{"formula": "GeTe", "case": "neutral germanium monovacancy in a sheet, 36-atom supercell", "xc": "HSE", "calculated maximum gap around the Fermi energy [eV]": 0.867, "calculated E_gap (HOMO-LUMO) [eV]": 0.000}
{"formula": "AlB6N7", "sg": "C2", "case": "neutral Al vacancy, 56-atom cell", "xc": "HSE", "calculated maximum gap around the Fermi energy [eV]": 2.946, "calculated E_gap (HOMO-LUMO) [eV]": 2.058, "total magnetic moment per cell [μ_B]": 3, "maximum local spin moment [μ_B]": 0.458}
{"formula": "Ga5P2As2Sb", "sg": "C2", "case": "Se substituting for As, 1 in 6", "xc": "BEEF-vdW", "calculated maximum gap around the Fermi energy [eV]": 0.661, "calculated E_gap (HOMO-LUMO) [eV]": 0.000}
{"formula": "Al3As5In5P3", "sg": "#6", "case": "neutral phosphorus monovacancy (next to 1 Al and 3 In), 32-atom supercell", "xc": "HSE", "calculated maximum gap around the Fermi energy [eV]": 0.257, "calculated E_gap (HOMO-LUMO) [eV]": 0.000}
{"formula": "MoN2Na4O2", "sg": "#2", "xc": "r²SCAN", "calculated maximum gap around the Fermi energy [eV]": 2.707, "calculated E_gap (HOMO-LUMO) [eV]": 2.707}
{"formula": "CuH2K", "sg": "#12", "case": "silver incorporated on the copper sublattice, substituted fraction x = 1/8", "xc": "B3PW91", "calculated maximum gap around the Fermi energy [eV]": 2.662, "calculated E_gap (HOMO-LUMO) [eV]": 2.662}
{"formula": "Br6CaNa2Sn", "sg": "#146", "case": "neutral sodium monovacancy (site 1 of 2), 30-atom supercell", "xc": "GGA-PBEsol", "calculated maximum gap around the Fermi energy [eV]": 3.047, "calculated E_gap (HOMO-LUMO) [eV]": 0.041}
{"formula": "α-HgS", "case": "lead incorporated on the mercury sublattice, substituted fraction x = 1/12", "xc": "r2SCAN+rVV10", "calculated maximum gap around the Fermi energy [eV]": 1.269, "calculated E_gap (HOMO-LUMO) [eV]": 1.269, "experimental value": "undoped HgS (P3121): band gap = 2.0 eV (red form)"}